First-principles data

compound; case; theory; generalised configuration coordinate offset ΔQ between the +2 and +1 charge states [amu^½ Å]; peak atomic displacement for the +2/+1 charge-state pair [Å]
rutile GeO₂; Ge-site Os (Os_Ge), μ_tot(q = +2) = 0 μB, μ_tot(q = +1) = 1 μB; HSE06; 0.88; 0.04